Calculated properties

Calculations on CuH in P63mc with PBE0 yield an elastic constant C33 of 156 GPa, an elastic constant C44 of 39.9 GPa and an elastic constant C66 of 36.8 GPa.